AuIr2Y3 (space group P4/mmm, tetragonal) was studied in r2SCAN meta-GGA, where its Drude plasma energy ħΩ_p equals 4.88 eV, its RMS Fermi velocity equals 6.85 ×10⁵ m/s, its resistivity–mean free path product (ρλ) equals 15.1 ×10⁻¹⁶ Ω m², its lowest Drude plasma frequency equals 4.71 eV, its maximum plasma energy ħω_p equals 5.19 eV and its ρλ product along the best axis equals 14.0 ×10⁻¹⁶ Ω m².
As4Ca2Ir3Pd (space group P-4m2, tetragonal) was studied in r2SCAN meta-GGA, where its As 4p orbital occupancy per atom equals 3.7 and its occupied As 4p band centre relative to EF equals -4.61 eV.
NbTiZn6 (space group P4/mmm, tetragonal) was studied in r2SCAN meta-GGA, where its atomic volume equals 14.8 Å³ per atom.
Within r2SCAN shifted to the HSE06 gap, AsBaFZn (space group P4/nmm, tetragonal) is found to have a calculated onset–gap separation (E_onset − E_gap) of 1.57 eV, a direct-transition absorption onset at α = 10 × 10⁴ cm⁻¹ of 3.02 eV, a direct-transition absorption coefficient α(589 nm) of 0.26 per μm and a limiting efficiency of a 0.5-micrometre-thick solar cell based on the direct absorption spectrum of 5.2 %.
AlAuCaGa (space group Cmc21, orthorhombic) was studied in r2SCAN meta-GGA, where its elastic constant C44 equals 51.8 GPa, its elastic constant C55 equals 69.5 GPa and its elastic constant C66 equals 40.5 GPa.
Within r2SCAN meta-GGA, Au3GaGe4La2 (space group P-4m2, tetragonal) is found to have a g(EF) of 0.23 per eV per atom.
Within r2SCAN meta-GGA, IrNi2W (space group Pmmn, orthorhombic) is found to have a reflectivity (450 nm) of 63 %, a reflectivity (550 nm) of 62 %, a reflectivity (633 nm) of 61 % and a reflectivity (650 nm) of 61 %.
Within r2SCAN meta-GGA, beta-AuSe (space group C2/m) is found to have a real part of the dielectric constant at a wavelength of 633 nm of 12 and an imaginary relative permittivity (2nk) at 633 nm of 6.8.
Within r2SCAN+U, Li2Mo2O10Pu (space group P-1, triclinic) is found to have an EFG Vzz (Li) of 0.109 ×10²¹ V/m², an EFG asymmetry (Li) of 0.54, a magnitude of e²qQ/h at the Li site of 0.105 MHz, a highest nuclear quadrupole resonance frequency of lithium of 0.055 MHz, an EFG Vzz (Mo) of 3.46 ×10²¹ V/m² and an EFG asymmetry (Mo) of 0.67.
Br6MgPuRb (space group P-31c, trigonal) was studied in r2SCAN+U, where its closest Mg–Br contact distance equals 2.70 Å, its closest Pu–Br contact distance equals 2.89 Å and its closest Rb–Br contact distance equals 3.45 Å.
C15H13N3O5 (space group P-1, triclinic) was studied in r2SCAN+rVV10, where its dNN(C–C) equals 1.38 Å.
Within r2SCAN meta-GGA, MgNiTb (space group Cmcm, orthorhombic) is found to have a reflectivity (450 nm) of 60 %, a reflectivity (550 nm) of 63 %, a reflectivity (633 nm) of 65 % and a reflectivity (650 nm) of 65 %.
AgMgCo2F8 (space group Amm2) was studied in r2SCAN+U, where its energy separation to the next valence band of the same spin equals 0.06 eV.
Within r2SCAN meta-GGA, AsNi2 (space group Cmc21, orthorhombic) is found to have an imaginary dielectric function ε2 (interband only) at 3 eV of 9.8 and an imaginary dielectric function ε2 (interband only) at 5 eV of 8.9.
Within r2SCAN meta-GGA, La4N2Se2S (space group C2/m) is found to have an E_form of -2.14 eV atom⁻¹.
Within r2SCAN meta-GGA, LaSc2Pd (space group P4/mmm) is found to have an average La Bader charge of -0.21 e, an average Sc Bader charge of 1.14 e and an average Pd Bader charge of -2.07 e.